clean TiN (100) facet, reaction RuCpEt(CO)2 → Ru(C5H5)(CO)2* + Et* (RuCpEt(CO)2 = dicarbonyl(cyclopentadienyl)(ethyl)ruthenium) at a full inhibitor layer of acetic acid (bound by AcOH → C2H3O2* + ½ H2; 5.6 per nm²), surface cell area 1.78 nm², p = 10 Pa; transition-state theory on rev-vdW-DF2//r2SCAN+rVV10 (remark: not checked against measurements; a product has no bond to the surface, and might desorb; an unconfirmed saddle; other bonds change too; with estimated vibrations); log10 of the rate constant of the reverse reaction in s⁻¹ at 250 °C: 9.1
a-Al2O3 (7.2 OH/nm²), reaction WF6 → WF5* + F* at a full inhibitor layer of bis(dimethylamino)dimethylsilane (bound by SiMe2(NMe2)2 + H* → SiC4H12N* + C2H7N; 1.8 per nm²), surface cell area 1.11 nm², p = 10 Pa; transition-state theory on rev-vdW-DF2//r2SCAN+rVV10 (remark: not checked against measurements; a product has no bond to the surface, and might desorb; a surface atom is drawn up, over an unknown barrier; from a constrained structure, not a true saddle; one patch of a glass that a learned potential made; other bonds change too; the slab has a lower form; the top may be a constrained point on the way into the layer; with estimated vibrations); log10 of the rate constant of the reverse reaction in s⁻¹ at 400 °C: -2.2
Mo (110), bare, reaction C4H7O* → C3H7* + CO* at a full inhibitor layer of butanoic acid (bound by nPrCOOH → C4H7O* + O* + ½ H2; 3.9 per nm²), 1.54 nm² supercell; transition-state theory on optB88-vdW//r2SCAN+rVV10 (remark: r2SCAN+rVV10 missed its lab check on layers' densities and losses; the products may lie far above their lowest places; with estimated vibrations); log10 of the rate constant of the reverse reaction in s⁻¹ at 250 °C: 12.4
bare W(110), reaction C11H26NSi* → C8H17* + C3H9NSi* at a full inhibitor layer of (dimethylamino)dimethyl(octyl)silane (bound by SiMe2(nOct)(NMe2) → SiC11H26N* + CH3*; 1.3 per nm²), 1.48 nm² cell; transition-state theory on r2SCAN+rVV10 (remark: this method missed its lab check on layers' densities and losses; an unconfirmed saddle; the products may lie far above their lowest places; the saddle may be that of another motion; with estimated vibrations); log10 of the rate constant of the reverse reaction in s⁻¹ at 250 °C: 5.8
bare Ru(0001), reaction Cu(hfac)2 → C10HCuF12O4* + H* (by C-H scission; Cu(hfac)2 = bis(hexafluoroacetylacetonato)copper), 1.57 nm² cell, gas at 10 Pa; transition-state theory on optB88-vdW//r2SCAN+rVV10 (remark: r2SCAN+rVV10 missed its lab check on sticking probabilities); log10 of the rate constant of the reverse reaction in s⁻¹ at 250 °C: 0.7; log10 γ (γ = reaction probability per collision) at 250 °C: 0.0
Co (0001), bare, reaction RuCp2 → C10H9Ru* + H* (by C-H scission; RuCp2 = bis(cyclopentadienyl)ruthenium), surface cell area 0.84 nm², p = 10 Pa; transition-state theory on r2SCAN+rVV10 (remark: this method missed its lab check on sticking probabilities; a higher saddle may lie on the way; with estimated vibrations); log10 of the rate constant of the reverse reaction in s⁻¹ at 250 °C: 4.0; log10 γ (γ = reaction probability per collision) at 250 °C: 0.0
wurtzite CoO(0001) with 5.7 bridging OH per nm² (a model of cobalt's native oxide), reaction MoCl5 → MoCl4* + Cl* at a full inhibitor layer of butylphosphonic acid (bound by BuPO3H2 → PC4H10O3* + H*; 2.8 per nm²), less one molecule per cell,, 1.40 nm² cell, gas at 10 Pa; transition-state theory on optB88-vdW//r2SCAN+rVV10 (remark: not checked against measurements; a surface atom is drawn up, over an unknown barrier; from a constrained structure, not a true saddle; in the adsorbed product the ligand only bridges to the surface; its electronic state is in doubt; this method nearly closes the oxide's gap; with estimated vibrations); log10 of the rate constant of the reverse reaction in s⁻¹ at 400 °C: 8.2
hydroxylated (0001) face of hexagonal La2O3 at an areal OH density of 10.0 nm⁻², reaction Ru(tmm)(CO)3 → RuC7H6O3* (in which the surface's O-H bond parts; Ru(tmm)(CO)3 = tricarbonyl(trimethylenemethane)ruthenium), surface cell area 1.20 nm², p = 10 Pa; transition-state theory on HSE06-D3(BJ)//r2SCAN+rVV10 (remark: r2SCAN+rVV10 missed its lab check on sticking probabilities; the slab has a lower form; the surface has many forms, and lower ones may exist); log10 of the rate constant of the reverse reaction in s⁻¹ at 250 °C: 2.2
a-HfO2 (6.7 OH/nm²), reaction [C6H6O3P]* + HfCl4 → Cl* + [C6H6O3P]HfCl3* at a full inhibitor layer of phenylphosphonic acid (bound by PhPO3H2 + OH* → PC6H5O3* + H* + H2O; 3.3 per nm²), surface cell area 1.19 nm², p = 10 Pa; transition-state theory on HSE06-D3(BJ)//r2SCAN+rVV10 (remark: not checked against measurements; from a constrained structure, not a true saddle; in the adsorbed product the ligand only bridges to the surface; one patch of a glass that a learned potential made; the top may be a constrained point on the way into the layer; the top of the way in, as none of the reaction's own was located; with estimated vibrations); log10 of the rate constant of the reverse reaction in s⁻¹ at 250 °C: 5.2
bare C54-TiSi2(001), reaction Hf(NMe2)4 → C8H23HfN4* + H* (by C-H scission; Hf(NMe2)4 = tetrakis(dimethylamido)hafnium) at a full inhibitor layer of butanal (bound by butanal → C4H7O* + H*; 3.8 per nm²), less one molecule per cell,, 1.57 nm² cell, gas at 10 Pa; transition-state theory on optB88-vdW//r2SCAN+rVV10 (remark: not checked against measurements; a product has no bond to the surface, and might desorb; the inhibitors move aside, over an unknown barrier; the slab has a lower form; with estimated vibrations); log10 of the rate constant of the reverse reaction in s⁻¹ at 250 °C: 12.4
Si(100)-(2×1), with one H on each dimer atom, carrying the product of Si-H* + MoO2Cl2 → Si-MoO2Cl* + HCl (with one of its O inserted into a bond of the surface), reaction MoOCl(μ-O)* + H2 → MoHCl(OH)(μ-O)*, surface cell area 1.18 nm², p = 10 Pa; transition-state theory on rev-vdW-DF2//r2SCAN+rVV10 (remark: not checked against measurements; a barrierless path may exist; a spin crossing wasn't calculated; its electronic state is in doubt; the path runs on past a lower product; the path was followed in a higher electronic state; the precursor's own reaction is doubtful); log10 of the rate constant of the reverse reaction in s⁻¹ at 250 °C: 4.2
Pt (111), bare, reaction Ru(acac)3 → C15H20O6Ru* + H* (by C-H scission; Ru(acac)3 = tris(acetylacetonato)ruthenium), surface cell area 1.67 nm², p = 10 Pa; transition-state theory on r2SCAN+rVV10 (remark: this method missed its lab check on sticking probabilities); log10 of the rate constant of the reverse reaction in s⁻¹ at 250 °C: -0.9; log10 γ (γ = reaction probability per collision) at 250 °C: 0.0
bare Cu(100), reaction Ru(EtCp)2 → C14H17Ru* + H* (by C-H scission; Ru(EtCp)2 = bis(ethylcyclopentadienyl)ruthenium) at a full inhibitor layer of aniline (bound by aniline → C6H6N* + ½ H2; 3.9 per nm²), 1.01 nm² cell, gas at 10 Pa; transition-state theory on rev-vdW-DF2//r2SCAN+rVV10 (remark: not checked against measurements; with estimated vibrations); log10 of the rate constant of the reverse reaction in s⁻¹ at 250 °C: 9.5; log10 γ (γ = reaction probability per collision) at 250 °C: -24.7
distorted bare cubic TaN(100) surface, reaction Ru(acac)3 → Ru(acac)2* + acac* (Ru(acac)3 = tris(acetylacetonato)ruthenium), surface cell area 1.54 nm², p = 10 Pa; transition-state theory on r2SCAN+rVV10 (remark: this method missed its lab check on sticking probabilities; from a constrained structure, not a true saddle; its electronic state is in doubt; the ideal slab's distortion is peculiar to this cell; with estimated vibrations); log10 of the rate constant of the reverse reaction in s⁻¹ at 250 °C: -11.2